| compound | system | functional | remark | result |
|---|---|---|---|---|
| thermal ALD of CoSi on Co/Si-terminated CoSi(100) from Co(CH2CHCH2)(CO)3, then SiH2Cl2 | doses: 10 Pa for 2 s then 100 Pa for 10 s, with 5 s purges | a mean-field microkinetic model on optB88-vdW//rev-vdW-DF2 (worse than guessing on published processes) | this model missed its lab check; growth from the precursor alone may be false; the model has no sink for the precursor's carbon, so any that stays limits growth; some by-products' volatility is assumed; self-limited growth, off the film's composition, with solid C favoured | net areal density of Co atoms added per cycle at 200 °C 6.4 atoms/nm²; net areal density of Si atoms added per cycle at 200 °C 13 atoms/nm² |
| thermal ALD of CoSi2 on Si-terminated CoSi2(111) from CoCl2, then SiH2I2 | doses: 10 Pa for 2 s then 100 Pa for 10 s, with 5 s purges | a mean-field microkinetic model on RPBE//rev-vdW-DF2 (worse than guessing on published processes) | this model missed its lab check; growth from the precursor alone may be false; some by-products' volatility is assumed; saturation is unsure, as dense layers rebuild the surface; no growth of CoSi2; that may be false, as this functional puts deposition too far uphill | net areal density of Co atoms added per cycle at 200 °C 0.00 atoms/nm²; net areal density of Si atoms added per cycle at 200 °C 0.00 atoms/nm²; net areal density of Co atoms added per cycle at 300 °C 0.00 atoms/nm²; net areal density of Si atoms added per cycle at 300 °C 0.00 atoms/nm²; net areal density of Co atoms added per cycle at 400 °C 0.026 atoms/nm²; net areal density of Si atoms added per cycle at 400 °C 0.00 atoms/nm² |